First-principles data

formula	symmetry	system	functional	electronic DOS in a window of about ±0.4 eV centered on the Fermi energy [states/eV per atom]	strain energy per atom [meV atom⁻¹]	mean in-plane stress σ∥ (positive = tensile) [GPa]
Nb2 O9 Pb3 Zr1	P4/mmm	(001) biaxial strain, ε = +1%	DFT-PBEsol	0.306	2.855	3.653